compound & case & functional & remark & mean in-plane Young's modulus of the sheet [N/m] & largest spin moment on one atom [μB] \\
\hline
manganese iodide (MnI$_{2}$) & two-dimensional crystal & DFT (PBEsol) & not the ground state & 30.01 & 4.241 \\